Computed values

K₂TeO₂F₄ in I4/m
functional: DFT (r2SCAN)
per-atom electron population of the occupied O(2p) states: 5.0
occupied O 2p band center relative to the valence band maximum: -0.84 eV
per-atom electron population of the occupied F(2p) states: 5.6
occupied F 2p band center relative to the valence band maximum: -3.42 eV

C₃H₉HgI₃S in P2₁/c
functional: r2SCAN+rVV10
per-atom electron population of the occupied Hg(5d) states: 10
occupied Hg 5d band center relative to the valence band maximum: -5.79 eV
per-atom electron population of the occupied C(2p) states: 3.3
per-atom electron population of the occupied H(1s) states: 0.6
occupied H 1s band center relative to the valence band maximum: -5.63 eV
per-atom electron population of the occupied S(3p) states: 3.6

In₅RbI₆ in C2/m
functional: r2SCAN+rVV10
per-atom electron population of the occupied Rb(4p) states: 6.0
occupied Rb 4p band center relative to the valence band maximum: -11.13 eV
per-atom electron population of the occupied In(5s) states: 1.9
occupied In 5s band center relative to the valence band maximum: -3.23 eV
per-atom electron population of the occupied In(5p) states: 1.0
per-atom electron population of the occupied I(5p) states: 5.3

HfIr6Zn5 in Cmmm
functional: DFT (r2SCAN)
per-atom electron population of the occupied Hf(5d) states: 3.1
centroid of the occupied Hf 5d PDOS (EF = 0): -3.45 eV
per-atom electron population of the occupied Ir(5d) states: 8.3
centroid of the occupied Ir 5d PDOS (EF = 0): -2.50 eV
per-atom electron population of the occupied Zn(3d) states: 9.9
centroid of the occupied Zn 3d PDOS (EF = 0): -6.91 eV

Be₃Cd₄Si₃O₁₂Te in P-43n
functional: DFT (r2SCAN)
per-atom electron population of the occupied Te(5s) states: 1.8
occupied Te 5s band center relative to the valence band maximum: -9.62 eV
per-atom electron population of the occupied Te(5p) states: 5.0
occupied Te 5p band center relative to the valence band maximum: -0.52 eV

Ru₅MnTi₄ in P4/mmm
functional: DFT (r2SCAN)
per-atom electron population of the occupied Ti(3d) states: 2.8
centroid of the occupied Ti 3d PDOS (EF = 0): -2.55 eV
per-atom electron population of the occupied Mn(3d) states: 5.5
centroid of the occupied Mn 3d PDOS (EF = 0): -2.78 eV
per-atom electron population of the occupied Ru(4d) states: 7.4
centroid of the occupied Ru 4d PDOS (EF = 0): -2.70 eV

Y5Pb3 in P63/mcm
functional: DFT (r2SCAN)
per-atom electron population of the occupied Y(4d) states: 2.0
centroid of the occupied Y 4d PDOS (EF = 0): -1.64 eV
per-atom electron population of the occupied Pb(6s) states: 1.5
centroid of the occupied Pb 6s PDOS (EF = 0): -8.95 eV
per-atom electron population of the occupied Pb(6p) states: 3.2
centroid of the occupied Pb 6p PDOS (EF = 0): -2.18 eV

Ga₃ZnAu₄La₂ in P-4m2
functional: DFT (r2SCAN)
per-atom electron population of the occupied Zn(3d) states: 10
centroid of the occupied Zn 3d PDOS (EF = 0): -7.44 eV
per-atom electron population of the occupied Ga(4s) states: 1.3
centroid of the occupied Ga 4s PDOS (EF = 0): -6.58 eV
per-atom electron population of the occupied Ga(4p) states: 2.5
centroid of the occupied Ga 4p PDOS (EF = 0): -2.92 eV

RhLa₂Ge₂ in C2/m
functional: DFT (r2SCAN)
per-atom electron population of the occupied La(5d) states: 2.0
centroid of the occupied La 5d PDOS (EF = 0): -2.20 eV
per-atom electron population of the occupied La(4f) states: 0.2
centroid of the occupied La 4f PDOS (EF = 0): -1.49 eV
per-atom electron population of the occupied Rh(4d) states: 8.3
centroid of the occupied Rh 4d PDOS (EF = 0): -2.33 eV

C₁₅H₁₈ClNO in P2₁
functional: r2SCAN+rVV10
per-atom electron population of the occupied C(2p) states: 2.9
occupied C 2p band center relative to the valence band maximum: -4.47 eV
per-atom electron population of the occupied H(1s) states: 0.7
occupied H 1s band center relative to the valence band maximum: -5.07 eV
per-atom electron population of the occupied O(2p) states: 4.7
occupied O 2p band center relative to the valence band maximum: -2.80 eV

LiLuCu2F8 in I422
functional: r2SCAN+U
per-atom electron population of the occupied Lu(5d) states: 0.9
occupied Lu 5d band center relative to the valence band maximum: -3.19 eV
per-atom electron population of the occupied Lu(4f) states: 14
occupied Lu 4f band center relative to the valence band maximum: -0.62 eV
per-atom electron population of the occupied Cu(3d) states: 9.1
occupied Cu 3d band center relative to the valence band maximum: -2.23 eV

Rh₉NiMn₂ in P4/mmm
functional: DFT (r2SCAN)
per-atom electron population of the occupied Mn(3d) states: 5.5
centroid of the occupied Mn 3d PDOS (EF = 0): -2.80 eV
per-atom electron population of the occupied Ni(3d) states: 8.7
centroid of the occupied Ni 3d PDOS (EF = 0): -2.30 eV
per-atom electron population of the occupied Rh(4d) states: 8.2
centroid of the occupied Rh 4d PDOS (EF = 0): -2.87 eV

Tl₅SbSe₆ in C2/m
functional: r2SCAN+rVV10
per-atom electron population of the occupied Tl(6s) states: 1.6
centroid of the occupied Tl 6s PDOS (EF = 0): -5.34 eV
per-atom electron population of the occupied Tl(6p) states: 1.2
per-atom electron population of the occupied Sb(5s) states: 1.9
centroid of the occupied Sb 5s PDOS (EF = 0): -8.32 eV
per-atom electron population of the occupied Sb(5p) states: 2.4

Tl2PaI4Br2 in C2/m
functional: r2SCAN+rVV10
per-atom electron population of the occupied I(5p) states: 5.2
occupied I 5p band center relative to the valence band maximum: -2.81 eV
per-atom electron population of the occupied Br(4p) states: 5.3
occupied Br 4p band center relative to the valence band maximum: -3.39 eV

VPO₄·H₂O in C2/c
functional: r2SCAN+U
per-atom electron population of the occupied O(2p) states: 5.0
occupied O 2p band center relative to the valence band maximum: -4.55 eV

ZnRh₂Ge in Fm-3m
functional: DFT (r2SCAN)
per-atom electron population of the occupied Rh(4d) states: 8.6
centroid of the occupied Rh 4d PDOS (EF = 0): -3.26 eV
per-atom electron population of the occupied Zn(3d) states: 10
centroid of the occupied Zn 3d PDOS (EF = 0): -7.96 eV
per-atom electron population of the occupied Ge(4s) states: 1.4
centroid of the occupied Ge 4s PDOS (EF = 0): -10.34 eV

perovskite ScEuO₃
functional: DFT (r2SCAN)
per-atom electron population of the occupied O(2p) states: 4.9
occupied O 2p band center relative to the valence band maximum: -1.99 eV

CsIBr4 in C2/c
functional: r2SCAN+rVV10
per-atom electron population of the occupied Cs(5p) states: 6.0
occupied Cs 5p band center relative to the valence band maximum: -6.68 eV
per-atom electron population of the occupied I(5p) states: 4.2
per-atom electron population of the occupied Br(4p) states: 5.4
occupied Br 4p band center relative to the valence band maximum: -1.38 eV

PaInCoS₃ in Cmcm
functional: DFT (r2SCAN)
per-atom electron population of the occupied Pa(5f) states: 1.7
centroid of the occupied Pa 5f PDOS (EF = 0): -1.85 eV
per-atom electron population of the occupied S(3p) states: 4.4
centroid of the occupied S 3p PDOS (EF = 0): -4.12 eV

Bi₂Ti₃Zr in C2/m
functional: DFT (r2SCAN)
per-atom electron population of the occupied Bi(6p) states: 3.7
centroid of the occupied Bi 6p PDOS (EF = 0): -3.25 eV

Pd₃MgSr₂As₄ in P-4m2
functional: DFT (r2SCAN)
per-atom electron population of the occupied Pd(4d) states: 9.3
centroid of the occupied Pd 4d PDOS (EF = 0): -3.36 eV
per-atom electron population of the occupied As(4s) states: 1.7
centroid of the occupied As 4s PDOS (EF = 0): -11.18 eV
per-atom electron population of the occupied As(4p) states: 4.0
centroid of the occupied As 4p PDOS (EF = 0): -3.32 eV

BiNiMgLa₂ in P4/mmm
functional: r2SCAN+rVV10
per-atom electron population of the occupied Bi(6s) states: 1.7
centroid of the occupied Bi 6s PDOS (EF = 0): -10.64 eV
per-atom electron population of the occupied Bi(6p) states: 3.9
centroid of the occupied Bi 6p PDOS (EF = 0): -2.19 eV

BaMnS₂O₈ in C2/m
functional: r2SCAN+U
per-atom electron population of the occupied O(2p) states: 5.0
occupied O 2p band center relative to the valence band maximum: -3.94 eV

Hg₂BaF₆ in P-31m
functional: DFT (r2SCAN)
per-atom electron population of the occupied Ba(5p) states: 5.9
occupied Ba 5p band center relative to the valence band maximum: -9.45 eV
per-atom electron population of the occupied Hg(5d) states: 9.9
occupied Hg 5d band center relative to the valence band maximum: -3.59 eV
per-atom electron population of the occupied F(2p) states: 5.8
occupied F 2p band center relative to the valence band maximum: -2.14 eV

ZrY₅P₆ in C2/m
functional: DFT (r2SCAN)
per-atom electron population of the occupied Y(4d) states: 2.0
per-atom electron population of the occupied Zr(4d) states: 2.8
per-atom electron population of the occupied P(3p) states: 4.0
centroid of the occupied P 3p PDOS (EF = 0): -2.94 eV

Al₂Cu₂Pd₂TiMg in P-4m2
functional: DFT (r2SCAN)
per-atom electron population of the occupied Al(3p) states: 2.8
centroid of the occupied Al 3p PDOS (EF = 0): -3.26 eV

C₈H₁₂Cl₂N₂O₂ in P-1
functional: r2SCAN+rVV10
per-atom electron population of the occupied C(2p) states: 2.6
occupied C 2p band center relative to the valence band maximum: -5.39 eV
per-atom electron population of the occupied H(1s) states: 0.7
occupied H 1s band center relative to the valence band maximum: -5.41 eV
per-atom electron population of the occupied O(2p) states: 4.7
occupied O 2p band center relative to the valence band maximum: -2.83 eV

Pt₂FrTe₃ in R-3m
functional: r2SCAN+rVV10
per-atom electron population of the occupied Pt(5d) states: 9.0
occupied Pt 5d band center relative to the valence band maximum: -2.85 eV
per-atom electron population of the occupied Te(5s) states: 1.8
occupied Te 5s band center relative to the valence band maximum: -11.32 eV
per-atom electron population of the occupied Te(5p) states: 4.3
occupied Te 5p band center relative to the valence band maximum: -2.86 eV

lutetium oxide in R-3c
functional: DFT (r2SCAN)
per-atom electron population of the occupied Lu(5d) states: 1.2
occupied Lu 5d band center relative to the valence band maximum: -2.48 eV
per-atom electron population of the occupied Lu(4f) states: 14
occupied Lu 4f band center relative to the valence band maximum: -1.56 eV
per-atom electron population of the occupied O(2p) states: 4.9
occupied O 2p band center relative to the valence band maximum: -1.89 eV

Mg3Ag3Al2 in Immm
functional: DFT (r2SCAN)
per-atom electron population of the occupied Ag(4d) states: 9.8
centroid of the occupied Ag 4d PDOS (EF = 0): -5.72 eV
per-atom electron population of the occupied Al(3p) states: 2.6
centroid of the occupied Al 3p PDOS (EF = 0): -3.83 eV

Ga₃PtSc₂YGe₂ in Amm2
functional: DFT (r2SCAN)
per-atom electron population of the occupied Ga(4s) states: 1.1
centroid of the occupied Ga 4s PDOS (EF = 0): -7.43 eV
per-atom electron population of the occupied Ga(4p) states: 2.3
centroid of the occupied Ga 4p PDOS (EF = 0): -4.20 eV
per-atom electron population of the occupied Ge(4s) states: 1.3
centroid of the occupied Ge 4s PDOS (EF = 0): -9.35 eV

Fe2NbS3 in P21/m
functional: r2SCAN+rVV10
per-atom electron population of the occupied Fe(3d) states: 6.6
centroid of the occupied Fe 3d PDOS (EF = 0): -3.01 eV
per-atom electron population of the occupied Nb(4d) states: 4.2
centroid of the occupied Nb 4d PDOS (EF = 0): -3.67 eV
per-atom electron population of the occupied S(3p) states: 4.6
centroid of the occupied S 3p PDOS (EF = 0): -4.39 eV